{"compound": "pseudomorphic Si₀.₅Ge₀.₅ layer on the Si(001) substrate", "system": "Ge atom (bonded to 2 Ge at 2.45 to 2.46 Å and 1 Si at 2.52 Å; 2.1 Å from the defect's centre; 6.3 Å into the Si0.5Ge0.5 from the interface) at a Ge vacancy (charge 0; 7.8 Å into the Si0.5Ge0.5 from the interface) in a stack", "method": "HSE06 ΔSCF", "remark": "atoms' shifts narrowly missed their lab check; one small model of the interface", "Ge 2p CLS vs. the mean BE in the defect-free Si₀.₅Ge₀.₅ interior [eV]": -0.06}